Computed values

Calculations on a substitutional Pb impurity at the Si site (Pb_Si) in C40 molybdenum disilicide (1 in every 18 substituted) with r²SCAN yield a calculated HOMO-LUMO gap of 0.021 eV.
Calculations on the (100) surface of FrGaP (space group Immm) (7.7 Å film) with PBEsol yield an ionization energy of 2.66 eV.
With HSE06, we obtain for Cs₂KMoBrCl₅ (space group I4mm, no. 107) (remark: doubtful) a mh* (harmonic average over directions) of 3.436 m₀.
Calculations on a substitutional H impurity at the O site (H_O) (next to 1 Hf and 2 Zr) in HfZr₂TiO₈ (space group C2/m, no. 12) (1 in every 24 substituted) with r²SCAN yield a lattice parameter a of 9.572 Å, a b lattice parameter of 6.392 Å, a c-axis lattice parameter of 4.801 Å, an average bond length at the dopant site (3 nearest neighbors) of 2.150 Å and a change in cell volume per atom of 0.684 %.
With PET-OMat-S (machine-learned potential), we obtain for the (10-10) surface of Mg2Cu3P (space group P63/mmc) (12.9 Å film) a surface energy per unit area of 1.10 J m-2.
Calculations on the (010) CoTi₂S₄ surface (space group C2/m, no. 12) (slab thickness = 6.6 Å) with r²SCAN yield a surface energy per unit area of 0.88 J m-2.
Calculations on the (101) surface of AgAl4 (space group I4/mmm) (11.4 Å film) with LDA (remark: doubtful: it includes the strain energy of another functional's geometry) yield a surface energy per unit area of 1.20 J m-2.
With HISS, we obtain for the (001) Au₈CuIn₂ surface (space group Immm, no. 71) (slab thickness = 11.8 Å) a calculated band gap of 0.00 eV.
Calculations on a substitutional Ru impurity at the W site (Ru_W) in scheelite-type barium tungstate (space group I4₁/a, no. 88) (1 in every 8 substituted) with r²SCAN (remark: doubtful: two programs disagree under PBEsol) yield a ΔE_sub of 6.43 eV.
With MACE-MPA-0 (machine-learned potential), we obtain for Ba₃Pd₂Ge₄ (space group C2/m, no. 12) a lowest ω_opt(Γ) (< 0 if imaginary) of 44.74 cm⁻¹.
With r²SCAN, we obtain for a neutral Se-on-Te antisite (Se_Te) (site 7 of 7) in HgZn₇SeTe₇ (space group Pm, no. 6) (calculated in a cell of 32 atoms) an average outward displacement of the defect's nearest neighbors of -0.116 Å and a largest displacement magnitude among host-lattice atoms of 0.141 Å.
Calculations on a substitutional Rh impurity at the Co site (Rh_Co) in MgLa₂Co₂ (space group P4/mbm, no. 127) (1 in every 12 substituted) with r²SCAN yield a near-Fermi-level density of states (DOS, window half-width ≈ 0.4 eV) of 0.937 states/eV per atom, a spin polarization ratio near the Fermi energy of -33.84 %, a cell spin magnetic moment of 9.385 μ_B and a max. atomic spin moment ms of 1.644 μ_B.
With PBEsol, we obtain for Au2GaSn2 (space group Cmc21) a formation energy per atom of -0.15 eV/atom.
Calculations on the (100) YPt₂Cu surface (space group I4/mmm, no. 139) (slab thickness = 4.1 Å) with HSE03 (remark: doubtful: it includes the strain energy of another functional's geometry) yield a surface energy per unit area of 1.50 J m-2.
With HSE06, we obtain for the (110) Nb₂WMo surface (space group P4/mmm, no. 123) (slab thickness = 9.0 Å) a near-Fermi-level density of states (DOS, window half-width ≈ 0.2 eV) of 0.714 states/eV per atom.
With r²SCAN, we obtain for the (100) Pt₇AlGe₂ surface (space group I4/mmm, no. 139) (slab thickness = 6.0 Å) a vacuum work function of 5.03 eV.